Computed values

According to PBEsol on HSE06 geometries, the Al_Si–B_C pair in 3C-CSi (F-43m, no. 216) (3C polytype, charge -1, spin 1/2, about C3v symmetry, nucleus: C with 4 Si at 1.88 to 1.89 Å, 6.31 Å from the atom with the most spin, mean of 3 alike) has a ¹³C isotropic hyperfine parameter a_iso of 2.72 MHz, a ¹³C anisotropic hyperfine parameter b (A∥ = a + 2b) of 1.06 MHz and a ∫(ρ↑ − ρ↓) dV over the atom's Voronoi cell of 0.009 electrons.
According to DD-PBE0 on HSE06 geometries, the Sn_C–V_C pair in C (Fd-3m, no. 227) (charge +1, spin 1/2, about C2h symmetry, nucleus: C with 4 C at 1.51 to 1.56 Å, 1.51 Å from the atom with the most spin, mean of 4 alike) has a ¹³C isotropic hyperfine parameter a_iso of -8.12 MHz, a ¹³C anisotropic hyperfine parameter b (A∥ = a + 2b) of 1.52 MHz and a ∫(ρ↑ − ρ↓) dV over the atom's Voronoi cell of 0.004 electrons.